Calculated properties

We ran DFT-HSE06 on near-interface C adatom dangling bond over second-layer C, 3 × Si back bonds, SiO$_{2}$ on polar 4H-SiC (0.5 Å into the amorphous SiO2 from interface 1, the Si face, (0001), of 4H-SiC against SiO2, total charge 0, reaction: C• + HF → C-F + H) (remark: one path at one site in one model; a route with other bond changes is lower; the released atom ends up bonded, not free; an end point may not be fully relaxed; more than one step, with one saddle converged; the path dips below its start; not checked against measurements) and found that its barrier for the forward reaction is 1.58 eV.

When the band of the antisymmetric N-C stretch of CH3 bonded to N (3 modes per cell) at the reacting site after the step N-H* + Hf(NMe2)4 → N-Hf(NMe2)3* + HNMe2 on (10$\bar{1}$0)-oriented β-Si$_{3}$N$_{4}$ with 4.5 NH$_{2}$ and 4.5 NH surface species per nm² (1.3 nm² cell) is calculated with DFT-PBEsol (remark: not checked against measurements; the product may have lower forms; rough, from few k-points), the sum of the two in-plane components of the infrared intensity per cell is 120 km/mol.

We ran rev-vdW-DF2 on a 4-atom Ni cluster on bare wurtzite ZnO(10-10) (lowest form found, unreacted with the surface) (remark: the same calculation in r2SCAN+rVV10 missed its lab check; a cluster changed between flat and heaped in this method; the flat form isn't level) and found that its formation energy per atom with respect to bulk metal is 1.55 eV and its splitting energy into 2-atom + 2-atom adsorbed clusters is 1.01 eV.

We ran r2SCAN+rVV10 with HSE06 band edges on an interstitial C atom in cubic Al$_{4}$Sb$_{3}$As (P$\bar{4}$3m, No. 215) (an ordered alloy) (remark: a lower state may be missing; spin-orbit coupling matters here, and is left out) and found that its E(+1/0) - E$_{VBM}$ is 0.38 eV and its E$_{CBM}$ - E(+1/0) is 1.04 eV.

We ran RPBE on r2SCAN geometries on Ir incorporated on the Mo sublattice in tetragonal molybdenum disilicide (I4/mmm, No. 139) (rich limits set by the pure elements or spontaneous vacancies, ignoring other compounds) (remark: not checked against measurements; may not be converged with the cell's size) and found that its defect formation energy of dissolved Ir, Mo-rich chemical potentials, bulk Ir reference is 1.19 eV and its defect formation energy of dissolved Ir, Si-rich chemical potentials, bulk Ir reference is -0.20 eV.

When P on Si's site next to a vacancy of Si in 4H-SiC (P63mc) (on the hexagonal site of Si and the quasi-cubic site of Si, net spin 2 μB at charge -1 and 1 μB at charge -2) is calculated with DD-r2SCAN (remark: such values missed their lab check), the emission FWHM at 0 K for electron capture in charge state -1 is 0.36 eV and the emission linewidth at 0 K for hole capture by the -2 charge state is 0.38 eV.

We ran r2SCAN with HSE06 band edges on Co incorporated on the Si sublattice in orthorhombic silicon carbodiimide nitride (Aea2, No. 41) (remark: a further charge may be stable; this method missed its lab check) and found that its most positive thermodynamically stable charge state is 1 e and its lowest stable defect charge state is -2 e.

When the reaction C2H6* → C2H5* + H* on Al/Ru-terminated RuAl(110) is calculated with rev-vdW-DF2 (remark: not checked against measurements), the energy change of the surface reaction, each species adsorbed on its own is -0.21 eV.

We ran transition-state theory on HSE06//r2SCAN+rVV10 with r2SCAN+rVV10's prefactor on a single In adatom on the uncovered anatase TiO$_{2}$(101) surface (remark: the same calculation in r2SCAN+rVV10 missed its lab check on barriers; the program warned about an electronic state) and found that its jump rate per path in the next-easiest direction after the easiest at 25 °C is 0.012 s⁻¹, its jump rate per path in the next-easiest direction after the easiest at 100 °C is 9.2 s⁻¹, its jump rate per path in the next-easiest direction after the easiest at 250 °C is 18000 s⁻¹ and its jump rate per path in the next-easiest direction after the easiest at 400 °C is 1.2e+06 s⁻¹.

When an interstitial Au atom in zinc selenide is calculated with DFT-HSE06, the nearest-neighbour Au–Se distance, charge state +1 is 2.42 Å.

When Ge3N4 (P63/m) (β-Si3N4-type structure, in shear on (0001) along [-12-10], other stresses relaxed) is calculated with DFT-r2SCAN, the length of the most stretched Ge–N bond at 17.5% shear strain is 1.855 Å, the length of the most stretched Ge–N bond at 21% shear strain is 1.867 Å, the length of the most stretched Ge–N bond at 24.5% shear strain is 1.893 Å and the length of the most stretched Ge–N bond at 24.9% shear strain is 1.903 Å.

When gaseous Sr(OH) (name: hydroxostrontium) is calculated with binary-encounter-Bethe (BEB) theory on G0W0 levels//ωB97X-D3(BJ) (remark: not checked against measurements), the electron-impact ionization rate constant (Maxwellian EEDF, T$_{e}$ = 2 eV) is 4.2e-15 m³/s, the electron-impact ionization rate constant (Maxwellian EEDF, T$_{e}$ = 3 eV) is 1.4e-14 m³/s, the electron-impact ionization rate constant (Maxwellian EEDF, T$_{e}$ = 5 eV) is 4e-14 m³/s and the electron-impact ionization rate constant (Maxwellian EEDF, T$_{e}$ = 10 eV) is 1e-13 m³/s.

When a BaTiO$_{3}$–BaSnO$_{3}$ perovskite superlattice with (001) orientation (3 and 1 cation planes in turn, stress-free, space group Amm2, pseudocubic axes a ≤ b) is calculated with r2SCAN+rVV10 (remark: not checked against measurements), the average polar displacement of Ti along a is 0.140 Å, the mean Ti polar displacement ⟨u$_{b}$⟩ is 0.140 Å and the c component of the average Ti polar displacement is 0.000 Å.

We ran transition-state theory on r2SCAN+rVV10 on the reaction Si-O + H2S → Si-SH + H-O of one molecule with one Si-O bond in a-SiO$_{2}$ (1 OH per 6 Si, Si$_{36}$O$_{75}$H$_{6}$ supercell) (at one 1.59 Å bond picked as typical, with the attacked Si bonded to 4 O, and the leaving O to 2 Si at an angle of 172° to the bond) (remark: not checked against measurements; the glass is a bond-switching model; may be several orders of magnitude too high; the attacked bond doesn't fully break; no tunnelling or back reaction) and found that its log₁₀ k (k in s⁻¹, from the reactant complex, 25 °C) is -21.3 and its log10 of the number of reactions per bond per second at 25 °C when equilibrated with the gas at 1 bar is -34.8.

We ran HISS on an O vacancy plus F close to the interface between SiO$_{2}$ and the (1$\bar{1}$00) face of GaN (0.7 Å into the amorphous SiO2 from interface 1) (remark: one site in one model; the same calculation in HSE06 missed its lab check) and found that its +1/-1 CTL relative to the GaN VBM is 3.96 eV.

When Si–C bond oxidation by H$_{2}$SO$_{5}$ in aqueous solution for the Si(OSiH$_{3}$)$_{2}$(OH)-CH$_{3}$ cluster model of low-k organosilicate glass (3 further explicit waters, etchant at 1 mol/L, its parts already together, multistep oxidation) is calculated with ωB97M-V/SMD//B3LYP-D4 (remark: this method missed its lab check; probably too high, as this functional overestimates saddles with a long O-O bond), the electronic energy of the second transition state relative to the separated reactants (C-O forms, Si-C breaks, O-O breaks and 2 H transfers) is 105.1 kJ/mol.